First-principles data

- K₂NaSbO₄ [P2/c]: r2SCAN shear modulus 38 GPa, Young's modulus 97 GPa
- ScGe2 [Fddd]: r2SCAN shear modulus 53 GPa, Young's modulus 132 GPa
- ZrIn [P4/mmm]: r2SCAN shear modulus 55 GPa, Young's modulus 140 GPa
- SrPd₃Se₄ [Pm-3n]: r2SCAN shear modulus 28 GPa, Young's modulus 76 GPa